* CuNi₂O₆Te [C2/m]: r2SCAN largest local moment 1.58 μB, saturation magnetization 0.00 T
* K₂Se₆Ti₃ [P3̄1m]: PBE largest local moment 0.55 μB, saturation magnetization 0.08 T, abs(P(E_F)) 73 %, lowest energy among non-FM spin configurations, referenced to FM 0.4 meV per magnetic atom
* Heusler compound CrRu₂Si: PBE largest local moment 2.05 μB, saturation magnetization 0.00 T, lowest energy among non-FM spin configurations, referenced to FM -66 meV per magnetic atom
* FeSBr [Pmn21]: r2SCAN+rVV10 largest local moment 3.46 μB, saturation magnetization 0.00 T, lowest energy among non-FM spin configurations, referenced to FM -383 meV per magnetic atom
* EuGa₄Ni [Cmcm]: r2SCAN largest local moment 6.68 μB, saturation magnetization 0.00 T, abs(P(E_F)) 0.0 %, lowest energy among non-FM spin configurations, referenced to FM -12 meV per magnetic atom
* CrISe [P6₃mc]: r2SCAN+rVV10 (remark: the magnetic order is undecided) largest local moment 2.98 μB, saturation magnetization 0.45 T, lowest energy among non-FM spin configurations, referenced to FM 1 meV per magnetic atom
* Cr₅RbTe₈ [C2/m]: r2SCAN largest local moment 3.22 μB, saturation magnetization 0.45 T, abs(P(E_F)) 99 %, lowest energy among non-FM spin configurations, referenced to FM 12 meV per magnetic atom
* UNiAs2 [P4/nmm]: r2SCAN largest local moment 2.18 μB, saturation magnetization 0.00 T, abs(P(E_F)) 0.0 %, lowest energy among non-FM spin configurations, referenced to FM -13 meV per magnetic atom
* Co₁₅Li₂Y₂ [R3̄m]: r2SCAN largest local moment 1.90 μB, saturation magnetization 1.18 T, abs(P(E_F)) 58 %, lowest energy among non-FM spin configurations, referenced to FM 111 meV per magnetic atom
* Na2Mn4Cl11 [C2/m]: r2SCAN+U (remark: the magnetic order is undecided) largest local moment 4.42 μB, saturation magnetization 0.55 T, abs(P(E_F)) 100 %, lowest energy among non-FM spin configurations, referenced to FM 1 meV per magnetic atom
* Fe₅La₂Ni₁₂ [R3̄m]: r2SCAN largest local moment 2.94 μB, saturation magnetization 0.93 T, abs(P(E_F)) 52 %, lowest energy among non-FM spin configurations, referenced to FM 59 meV per magnetic atom
* InLiSr₂ [Fm3̄m]: r2SCAN (remark: the magnetic order is undecided) largest local moment 0.12 μB, saturation magnetization 0.01 T, abs(P(E_F)) 51 %, lowest energy among non-FM spin configurations, referenced to FM 1 meV per magnetic atom
* HfTi2Cr3Ge3 [Pnma]: r2SCAN largest local moment 2.78 μB, saturation magnetization 0.00 T, abs(P(E_F)) 0.0 %
* AgCl₆HgK₂ [P2₁/c]: r2SCAN+rVV10 largest local moment 0.35 μB, saturation magnetization 0.00 T, lowest energy among non-FM spin configurations, referenced to FM -12 meV per magnetic atom
* CaIr₂U [R3̄m]: PBE largest local moment 0.56 μB, saturation magnetization 0.07 T, abs(P(E_F)) 42 %, lowest energy among non-FM spin configurations, referenced to FM 1 meV per magnetic atom
* CeMgAg2 [Fm-3m]: PBE largest local moment 0.80 μB, saturation magnetization 0.00 T, abs(P(E_F)) 0.0 %, lowest energy among non-FM spin configurations, referenced to FM -8 meV per magnetic atom